DFT results

Task: estimate the r2SCAN+U result for Fe4Rb2O7 (space group P-31m).
Answer: minimum iron–oxygen bond distance d_min 1.89 Å and minimum rubidium–oxygen bond distance d_min 2.93 Å

Task: estimate the r2SCAN result for Nb4C2AsP (space group P-6m2).
Answer: minimum niobium–carbon bond distance d_min 2.22 Å, minimum niobium–phosphorus bond distance d_min 2.58 Å and minimum niobium–arsenic bond distance d_min 2.68 Å

Task: estimate the r2SCAN result for Ag2RuSc2 (space group I4/mmm).
Answer: minimum scandium–ruthenium bond distance d_min 2.79 Å and shortest Ag–Ag distance 2.83 Å

Q: What does r2SCAN give for SnZn5Zr6 (space group Immm)?
A: The minimum zirconium–zinc bond distance d_min is 2.87 Å and the minimum zirconium–tin bond distance d_min is 3.00 Å.

Q: What does r2SCAN give for Zn2Pt3Sc (space group P-3m1)?
A: The minimum platinum–zinc bond distance d_min is 2.57 Å and the minimum scandium–platinum bond distance d_min is 2.73 Å.

Task: estimate the r2SCAN+rVV10 result for C22H26N4O2S2 (space group P-1).
Answer: minimum hydrogen–nitrogen bond distance d_min 1.02 Å, minimum carbon–hydrogen bond distance d_min 1.08 Å, minimum carbon–oxygen bond distance d_min 1.23 Å, minimum carbon–nitrogen bond distance d_min 1.33 Å, shortest C–C distance 1.39 Å and minimum carbon–sulfur bond distance d_min 1.68 Å

Task: estimate the r2SCAN result for GaInSr2 (space group P4/mmm).
Answer: minimum strontium–gallium bond distance d_min 3.39 Å and minimum strontium–indium bond distance d_min 3.50 Å

Task: estimate the r2SCAN result for Rh2NiTi3 (space group P4/mmm).
Answer: minimum titanium–nickel bond distance d_min 2.59 Å and minimum titanium–rhodium bond distance d_min 2.68 Å

Q: What does r2SCAN+rVV10 give for La3FeBi (space group Pm-3m)?
A: The minimum lanthanum–iron bond distance d_min is 2.62 Å and the minimum lanthanum–bismuth bond distance d_min is 3.70 Å.

Q: What does r2SCAN+rVV10 give for RbAg2As3Se6 (space group P21/c)?
A: The minimum arsenic–selenium bond distance d_min is 2.36 Å, the minimum silver–selenium bond distance d_min is 2.57 Å and the minimum rubidium–selenium bond distance d_min is 3.52 Å.

Q: What does r2SCAN+rVV10 give for C13H16N2S (space group P-1)?
A: The minimum hydrogen–nitrogen bond distance d_min is 1.02 Å, the minimum carbon–hydrogen bond distance d_min is 1.08 Å, the minimum carbon–nitrogen bond distance d_min is 1.33 Å, the shortest C–C distance is 1.34 Å and the minimum carbon–sulfur bond distance d_min is 1.69 Å.

Q: What does r2SCAN+U give for Rb2Pu2Br7 (space group Cmmm)?
A: The minimum plutonium–bromine bond distance d_min is 3.03 Å and the minimum rubidium–bromine bond distance d_min is 3.34 Å.